First-principles data

Q: What does r2SCAN+rVV10 give for the reaction O-H* + O-As(NMe2)2* → (O)2As(NMe2)* + HNMe2 (later ligand exchange; following O-H* + As(NMe2)3 → O-As(NMe2)2* + HNMe2; the grafted As is bonded to one O of the surface) on amorphous SiO2 with 4.1 OH per nm² (1.45 nm² cell) (remark: one patch of a glass that a learned potential made)?
A: The highest occupied level of the slab (before the step, relative to vacuum) is -5.90 eV, the lowest unoccupied level of the slab (before the step, relative to vacuum) is -1.44 eV, the highest occupied level of the slab (after the step, with any gaseous product gone, relative to vacuum) is -6.00 eV and the lowest unoccupied level of the slab (after the step, with any gaseous product gone, relative to vacuum) is -1.66 eV.